Calculated properties

Crystal  Space group  measured  Method  Result
ferroelectric RbH2PO4  Fdd2  RbH2PO4 (tetragonal, I-42d): density = 2.8 g/cm³ (single crystal, 298 K)  HSE06 hybrid DFT  calculated least direct gap 7.00 eV; density 2.76 g/cm³; energy above competing phases -20 meV/atom
InNi4LuSi  F-43m  -  r2SCAN meta-GGA  density 7.64 g/cm³; cohesive energy 4.12 eV/atom; states at Fermi level 0.444 per eV per atom
Mg2Tl3F7  Cmmm  -  r2SCAN meta-GGA  density 7.16 g/cm³; energy above competing phases 8 meV/atom; cohesive energy 4.19 eV/atom
KMo2N2F5  I4/mmm  -  r2SCAN+rVV10  volume 13.4 Å³/atom
ordered K0.75Li2.25Bi  Pm-3m  -  r2SCAN+rVV10  formation energy -0.55 eV/atom
Ca2H13B3  Cm  -  HSE06 hybrid DFT  calculated least direct gap 5.94 eV
AlSbSiO6  P312  -  derived from r2SCAN and from AFQMC on cohesion (with the RPA's size correction)  cohesive energy by AFQMC per volume 0.610 eV/Å³
GaBr3  I222  -  r2SCAN+D4  calculated band gap 3.28 eV
SbBO4  I4_1/amd  -  DFT (PBE)  formation energy -1.57 eV/atom
Li2NaAsO4  I-42m  -  HSE06 hybrid DFT  calculated band gap 6.18 eV
PdLi2S2  C2/m  -  r2SCAN+rVV10  formation energy -1.02 eV/atom
LuTaO4  Pnc2  -  HSE06 hybrid DFT  calculated band gap 5.41 eV